Computed values

spinel Y2MgS4 (Fd-3m) by DFT-r2SCAN → G 27 GPa, elastic modulus (E) 71 GPa
CuLi₃Mn₄P₄ (P-42m) by DFT-r2SCAN → G 45 GPa, elastic modulus (E) 110 GPa
KNiCoSe2 (I-4m2) by DFT-PBEsol → G 27 GPa, elastic modulus (E) 67 GPa
Nb₂S₄V (P-31m) by r2SCAN+rVV10 → G 77 GPa, elastic modulus (E) 185 GPa
Co₂Fe₆GaRh₃ (P2/m) by DFT-r2SCAN → G 99 GPa, elastic modulus (E) 256 GPa
LuO₃V (Pnma) by DFT-r2SCAN → G 95 GPa, elastic modulus (E) 246 GPa
RbBH4 (P42/nmc) by DFT-r2SCAN → G 8 GPa, elastic modulus (E) 20 GPa
Hf₅Nb₇S₅Te (P4mm) by DFT-r2SCAN → G 57.2 GPa, elastic modulus (E) 143 GPa
VPdGe (Pnma) by DFT-r2SCAN → G 68 GPa, elastic modulus (E) 176 GPa
LiN₂P (Pca2₁) by DFT-r2SCAN → G 111 GPa, elastic modulus (E) 264 GPa
CuHg2AlS4 (I-4) by DFT-r2SCAN → G 24 GPa, elastic modulus (E) 64 GPa
Be₂Co₃V (Cmcm) by DFT-r2SCAN → G 123 GPa, elastic modulus (E) 305 GPa
K2TlBi2F10 (P21/c) by DFT-r2SCAN → G 19 GPa, elastic modulus (E) 48 GPa
ordered Ga₀.₈Al₀.₂As (R3m) by DFT-r2SCAN → G 47 GPa, elastic modulus (E) 116 GPa
Be₂CO₄ (I-42d) by DFT-r2SCAN → G 154 GPa, elastic modulus (E) 380 GPa
MgPtTe (F-43m) by r2SCAN+rVV10 → G 30 GPa, elastic modulus (E) 82 GPa
Ba4ZrN4 (P-1) by DFT-r2SCAN → G 20 GPa, elastic modulus (E) 54 GPa
IrMgNd₂O₆ (P2₁/c) by DFT-r2SCAN → G 67 GPa, elastic modulus (E) 178 GPa
Ba₃S₉Sc₂Zn₃ (C2/c), NM calculation by DFT-r2SCAN → G 26.4 GPa, elastic modulus (E) 66.3 GPa
Al₈Mn₄Nb (I4/mmm) by DFT-r2SCAN → G 77 GPa, elastic modulus (E) 188 GPa
ordered Sn₀.₅Ge₀.₅Se (Pmc2₁) by r2SCAN+rVV10 → G 21 GPa, elastic modulus (E) 50 GPa
PdSiSr (P2₁3) by DFT-r2SCAN → G 25 GPa, elastic modulus (E) 68 GPa
CsNiO2 (Cmce) by DFT-r2SCAN → G 14 GPa, elastic modulus (E) 37 GPa
CuHfKS₃ (Cmcm) by DFT-r2SCAN → G 29 GPa, elastic modulus (E) 72 GPa